Calculated properties

Zr in place of one Cu atom in the top plane of the Cu(100) surface | r2SCAN+rVV10 on rescaled rev-vdW-DF2 geometries (remark: the same calculation in rev-vdW-DF2 missed its lab check on pure metals) | E_f(Zr_Cu) with respect to solid Zr and Cu 0.26 eV | segregation energy relative to the equivalent site 5.4 Å below the surface (negative if this site is favored) -0.26 eV
W in Im3̄m, cubic, ordered alloy with Ag substituting for 1 of 16 W atoms, uncharged W₁₅Ag ordered cell, symmetry Pm-3m, pulled along [100] under uniaxial stress | DFT-r2SCAN | lateral strain ε_lat normal to the plane containing the load axis and [010] at 15% longitudinal tensile strain -4.9 % | lateral strain ε_lat normal to the plane containing the load axis and [010] at 16.3% longitudinal tensile strain -5.4 % | lateral strain ε_lat normal to the plane containing the load axis and [010] at 17.5% longitudinal tensile strain -5.8 % | lateral strain ε_lat normal to the plane containing the load axis and [010] at 18.1% longitudinal tensile strain -6.1 % | lateral strain ε_lat normal to the plane containing the load axis and [010] at 18.8% longitudinal tensile strain -6.5 % | lateral strain ε_lat normal to the plane containing the load axis and [010] at 20% longitudinal tensile strain -7.1 %